Computed values

[DFT (r2SCAN)] Tb3CrSe6 in Pnnm, No. 58: nearest neighbours (Cr–Se) = 2.48 Å, nearest neighbours (Tb–Se) = 2.85 Å